Calculated properties

MnNbO3 [R-3c] by DFT (r2SCAN) -> net magnetic moment 0.80 μB/atom
MnRh$_2$Cd$_4$ [P4/mmm], lattice parameters set to MnRh$_2$Ga$_4$ values by hybrid DFT (HSE06) -> net magnetic moment 0.00 μB/atom
BeFe2Si [P4/mmm] by hybrid DFT (HSE06) (remark: doubtful: it relaxed to a cell whose proportions differ from the given one's by over 8%) -> net magnetic moment 1.27 μB/atom
MnCoNi$_{14}$ [Amm2], uniaxial strain ∥ [010]: -2.4% by DFT-PBEsol -> net magnetic moment 0.82 μB/atom
Cr$_2$Al [P-3m1], spiral magnetic structure, 120° turn angle by DFT (LDA) -> net magnetic moment 0.00 μB/atom
Lu$_2$FeO$_4$ [I4/mmm] by DFT-PBEsol -> net magnetic moment 0.35 μB/atom
W$_5$Co [Cmmm], uniaxial strain ∥ [100]: -1.5% by DFT (r2SCAN) -> net magnetic moment 0.36 μB/atom
KCuGaF6 [C2] by DFT (r2SCAN) -> net magnetic moment 0.11 μB/atom
Ni$_5$LiP [P4/mmm], uniaxial strain ∥ [110]: +3% by r2SCAN-L -> net magnetic moment 0.13 μB/atom
Ba$_2$IrO$_4$ [P4/mmm] by hybrid DFT (HSE06) -> net magnetic moment 0.00 μB/atom
TiRuNi$_3$Co$_3$ [Amm2] by PBEsol+SOC -> net magnetic moment 0.71 μB/atom
Hf4Fe3Ir [P4/mmm] by HSE12s -> net magnetic moment 0.91 μB/atom
UAu4Al [F-43m] by HISS -> net magnetic moment 0.51 μB/atom
MnPdPtO$_6$ [P-31c], ferromagnetic configuration by PBEsol+SOC -> net magnetic moment 0.33 μB/atom
MoFeCo$_4$Al$_2$ [R-3m] by AM05 -> net magnetic moment 0.92 μB/atom
rutile NiF2 [P42/mnm] by WC -> net magnetic moment 0.00 μB/atom
Fe$_3$Ni [Immm], 2 GPa by DFT-PBEsol -> net magnetic moment 2.05 μB/atom
V2RuNi2Si4 [P3m1] by PBEsol+SOC -> net magnetic moment 0.10 μB/atom
VNiGe [P-62m] by DFT-PBEsol -> net magnetic moment 0.21 μB/atom
AgMnS$_2$ [P6$_3$/mmc] by DFT (LDA) -> net magnetic moment 0.51 μB/atom
Mn2AlB2 MAB phase [Cmmm], +2.4% biaxial strain in the (100) plane by DFT (LDA) -> net magnetic moment 0.19 μB/atom
FeMo [Pm-3m] by PBEsol+SOC -> net magnetic moment 0.91 μB/atom
Ru$_3$Co$_2$ [I4/mmm] by r2SCAN-L -> net magnetic moment 0.61 μB/atom
Cr$_5$Ru$_3$ [Cmmm] by rVV10 -> net magnetic moment 0.00 μB/atom